Calculated properties

bond-breaking step CH3CH2I* → CH2CH2I* + hydrogen adatom on iridium (111) with a preadsorbed CH2CHCH2 density of 2.9 nm⁻², in-plane cell area 1.03 nm² / harmonic transition-state theory on rev-vdW-DF2 (remark: this method missed its lab check on clean surfaces' barriers; the layer rearranges into a higher form than its reference, and a lower one may exist; further bonds break past the saddle) / log10(kf/s⁻¹) at 200 °C 10.6 / log10(kf/s⁻¹) at 300 °C 11.0 / log10(kf/s⁻¹) at 400 °C 11.3 / log10 of the reverse rate coefficient in s⁻¹ per surface site at 300 °C, for unit coverages of the reacting species 11.5
surface reaction PH(ads) → H(ads) + P(ads) on Co/Si-terminated CoSi2(110) / harmonic transition-state theory on RPBE//rev-vdW-DF2 / log10(kf/s⁻¹) at 200 °C 11.4 / log10(kf/s⁻¹) at 300 °C 11.8 / log10(kf/s⁻¹) at 400 °C 12.1 / log10 of the reverse rate coefficient in s⁻¹ per surface site at 300 °C, for unit coverages of the reacting species 7.9
dissociation of adsorbed MoOCl3 into adsorbed MoOCl2 and Cl on Si-precovered Mo(110) (10.7 Si atoms per nm²), in-plane cell area 1.12 nm² / harmonic transition-state theory on r2SCAN+rVV10//rev-vdW-DF2 (remark: the same calculation in rev-vdW-DF2 missed its lab check on clean surfaces' barriers; the surface itself rearranges; may be too fast, as any rise to the separated fragments isn't counted) / log10(kf/s⁻¹) at 200 °C 9.4 / log10(kf/s⁻¹) at 300 °C 10.0 / log10(kf/s⁻¹) at 400 °C 10.5
CH3CH* → CH3C* + H* on Rh(100) / harmonic transition-state theory on RPBE//rev-vdW-DF2 / log10(kf/s⁻¹) at 200 °C 12.7 / log10(kf/s⁻¹) at 300 °C 12.8 / log10(kf/s⁻¹) at 400 °C 12.8 / log10 of the reverse rate coefficient in s⁻¹ per surface site at 300 °C, for unit coverages of the reacting species 5.2
the reaction Ru(chd)(CO)3* → Ru(chd)(CO)2* + CO* on Ru(10-15) precovered with 1.2 chd per nm², 1.69 nm² cell, chd: 1,3-cyclohexadiene / harmonic transition-state theory on RPBE//rev-vdW-DF2 (remark: an adsorbed state may be short-lived; may be too fast, as any rise to the separated fragments isn't counted) / log10(kf/s⁻¹) at 200 °C 7.1 / log10(kf/s⁻¹) at 300 °C 7.9 / log10(kf/s⁻¹) at 400 °C 8.5
NiSi(010) surface step CH3C(CH2)NCH2(ad) → CH3C(CH2)NCH(ad) + H(ad) (Ni/Si-terminated, cell edges b < a < c) / harmonic transition-state theory on rev-vdW-DF2 (remark: this method missed its lab check on barriers) / log10(kf/s⁻¹) at 200 °C -1.2 / log10(kf/s⁻¹) at 300 °C 1.3 / log10(kf/s⁻¹) at 400 °C 3.1 / log10 of the reverse rate coefficient in s⁻¹ per surface site at 300 °C, for unit coverages of the reacting species 5.5 / log10 of the reaction probability per incident gas molecule at 300 °C 0.0
SiI2-elimination step cyclo[CH(SiI2)CHCHCHCH]* → (Cp)* + SiI2* on a Mo/Si-terminated tetragonal MoSi2(110) slab / harmonic transition-state theory on rev-vdW-DF2 (remark: this method missed its lab check on barriers) / log10(kf/s⁻¹) at 200 °C 4.6 / log10(kf/s⁻¹) at 300 °C 6.3 / log10(kf/s⁻¹) at 400 °C 7.4 / log10 of the reverse rate coefficient in s⁻¹ per surface site at 300 °C, for unit coverages of the reacting species 8.3
bond scission step c-[C(CH3)CH(SiI2)CHCHCH]* → c-[C(CH3)CH(SiI)CHCHCH]* + I* on the Sc/Si termination of ScSi(010) (lattice constants c < a < b) / harmonic transition-state theory on optB88-vdW//rev-vdW-DF2 (remark: the same calculation in rev-vdW-DF2 missed its lab check on barriers) / log10(kf/s⁻¹) at 200 °C 11.7 / log10(kf/s⁻¹) at 300 °C 11.9 / log10(kf/s⁻¹) at 400 °C 12.1
the reaction C2H2* → CHC* + H* on Al/Rh-terminated RhAl(110) precovered with 15.8 Al per nm², 1.01 nm² cell / harmonic transition-state theory on r2SCAN+rVV10//rev-vdW-DF2 (remark: the same calculation in rev-vdW-DF2 missed its lab check on clean surfaces' barriers; the surface itself rearranges) / log10(kf/s⁻¹) at 200 °C -5.3 / log10(kf/s⁻¹) at 300 °C -2.1 / log10(kf/s⁻¹) at 400 °C 0.2 / log10 of the reaction probability per incident gas molecule at 300 °C -0.7
reaction Zr(MeCp)2* → Zr(MeCp)* + (MeCp)* on Si-terminated ZrSi2(021) (axes c < a < b) / harmonic transition-state theory on optB88-vdW//rev-vdW-DF2 (remark: the same calculation in rev-vdW-DF2 missed its lab check on barriers; DFT didn't follow the whole path) / log10(kf/s⁻¹) at 200 °C 1.5 / log10(kf/s⁻¹) at 300 °C 3.5 / log10(kf/s⁻¹) at 400 °C 5.0 / log10 of the reverse rate coefficient in s⁻¹ per surface site at 300 °C, for unit coverages of the reacting species 0.6
the reaction Al(CH3)3Cl* → Al(CH3)3* + Cl* on W(110) / harmonic transition-state theory on optB88-vdW//rev-vdW-DF2 (remark: the same calculation in rev-vdW-DF2 missed its lab check on barriers; a bond is so stretched that an adsorbate may be little more than its pieces; only an estimate, as no saddle converged; further bonds break past the saddle) / log10(kf/s⁻¹) at 200 °C 10.0 / log10(kf/s⁻¹) at 300 °C 10.4 / log10(kf/s⁻¹) at 400 °C 10.7
surface reaction Si3H8(ad) → SiH3SiHSiH3(ad) + H(ad) on the Si termination of tetragonal WSi2(112) in the presence of preadsorbed Si (9.6 atoms per nm²), in-plane cell area 1.24 nm² / harmonic transition-state theory on RPBE//rev-vdW-DF2 (remark: the reactant is unbound in this method, so this means little) / log10(kf/s⁻¹) at 200 °C 7.5 / log10(kf/s⁻¹) at 300 °C 8.2 / log10(kf/s⁻¹) at 400 °C 8.8